Computed values

YMo2Si2C [P4/mmm, no. 123] by SevenNet-l3i5 (machine-learned potential) (remark: without LO-TO splitting) => highest zone-center phonon frequency 502 cm-1
tantalum vanadium boride (Ta2VB4) [Immm, no. 71] by SCAN (remark: doubtful: it includes the strain energy of another functional's geometry) => formation energy -0.73 eV/atom
Ba2HfZrAu4Ga4 [Imm2, no. 44] by DFT (PBEsol) => density of states within about 0.4 eV of the Fermi level 0.451 states/eV per atom, shear modulus (Hill average) 38.77 GPa, Young's modulus (Hill average) 100.3 GPa, highest zone-centre vibration of the computed cell 218.8 cm⁻¹, energy of mixing from BaHfAu2Ga2 and BaZrAu2Ga2 in the P-6m2 structure -0.065 meV/atom, Poisson's ratio (Hill average) 0.294
intermetallic W2TiCr3 [Amm2, no. 38] by MS1 => formation energy 0.11 eV/atom
intermetallic BaCuAl3 [I4mm, no. 107] by PET-OMat-S (machine-learned potential) => volume 22.2 Å³/atom
lead cadmium telluride (PbCdTe2) [Pmc21, no. 26] by DFT (LDA) => calculated smallest direct gap 1.129 eV
intermetallic TiCuAl2 [P4/mmm, no. 123], keeping the ScCuAl2 lattice by OFR2 => density of states within about 0.2 eV of the Fermi level 0.533 states/eV per atom, mean Fermi velocity 4.239 10⁵ m/s
MgIn4As4Se [R3m, no. 160] by DFT (PBEsol) (remark: without LO-TO splitting) => highest zone-center phonon frequency 306 cm-1
intermetallic ScCu4In [F-43m, no. 216], uniaxial strain ∥ [001]: +2.4% by OFR2 => density of states within about 0.2 eV of the Fermi level 0.108 states/eV per atom, energy relative to the unstrained cell 3.209 meV/atom, uniaxial stress, positive in tension 3.370 GPa
intermetallic Sc2RuNi [Fm-3m, no. 225] by DFT (PBEsol) => formation energy -0.55 eV/atom
intermetallic Ag5Al [P4/mmm, no. 123], under 1.5 GPa pressure by EAM (force field) => volume 16.7 Å³/atom
alpha-quartz germanium dioxide, uniaxial strain ∥ [1-100]: -1.6% by LAK => calculated band gap 4.29 eV; vs lab value: unstrained GeO2 (hexagonal, quartz type, P3121): band gap 6.6 eV